First-principles data

ordered Cd$_{0.25}$Zn$_{0.75}$O (P3m1), (11$\bar{2}$0) face, 5.0 Å thick layer by DFT (LDA) (remark: doubtful: it includes the strain energy of another functional's geometry) => surface formation energy 1.04 J/m2